marcasite iron(II) disulfide; DFT-PBEsol; electron band mass 1.44 m₀
HfGeSn2O8 (Pmm2); r²SCAN+rVV10; electron band mass 0.26 m₀
wurtzite magnesium selenide (P6₃mc), strained +1.8% in shear between [0001] and [112̄0]; DFT (LDA); electron band mass 0.18 m₀
CdSSeZn (P3m1), under biaxial strain of +1.5% in the (0001) plane; DFT-PBEsol; electron band mass 0.10 m₀
Al₃N₄Sc (P4̄3m), at the lattice parameters of GaAl₃N₄; DFT-PBEsol; electron band mass 0.67 m₀
KLiNbO₆Ta (R3); DFT-PBEsol; electron band mass 2.38 m₀
GeO₄Ti (P2₁/c), at the lattice parameters of SnGeO₄; LAK; electron band mass 1.43 m₀
Ca₂O₆SnZr (P4/mmm); DFT-PBE; electron band mass 0.32 m₀
Al₂HfO₆Pb (R32); TPSS; electron band mass 0.87 m₀
Ta3NbO10 (Amm2), -3.6% biaxial strain in the (001) plane; GLLB-SC; electron band mass 1.59 m₀
CdMgS₄Zn₂ (Amm2); DFT-PBEsol; electron band mass 0.17 m₀
AsB₅Sb₄ (R3m); DFT-PBEsol; electron band mass 0.31 m₀
BaCaTi2O6 (Cmcm); DFT-PBE (remark: doubtful); electron band mass 0.64 m₀
AuC₄IrRb₄ (P3̄m1); optB88-vdW; electron band mass 0.26 m₀
Al5P4As (R3m); DFT-PBEsol; electron band mass 0.32 m₀
germanium phosphide, two-dimensional structure, biaxial in-plane strain ε = -1%; GLLB-SC; electron band mass 0.28 m₀
Ba₃O₉Pb₂Zr (P3̄m1); DFT-PBEsol; electron band mass 0.22 m₀
O₂SnZn (P4mm); PBE+D3(BJ) (remark: doubtful); electron band mass 0.32 m₀
O₄PbSi (I4̄); DFT-PBEsol; electron band mass 0.78 m₀
AgBP₂S₆, two-dimensional structure, biaxial in-plane strain ε = +0.75%; DFT-PBEsol; electron band mass 0.66 m₀
SrCaSn2O6 (P4/mmm); DFT-PBE; electron band mass 0.20 m₀
tin(IV) fluoride (I4/mmm), under an applied pressure of 2 GPa; r²SCAN+D3(BJ); electron band mass 0.54 m₀
GeSiO4 (Cmmm), -0.8% uniaxial strain along [100]; revPBE+D3(BJ); electron band mass 0.35 m₀
Mo₃S₂Se₆W (Cm), under biaxial strain of -4.5% in the (100) plane; PBE+D3(BJ) (remark: doubtful); electron band mass 0.40 m₀